Simulation summary

SrYIr4C4 (F222)
functional: DFT (PBEsol)
longest distance from Ir to its first shell of neighbours: 2.191 Å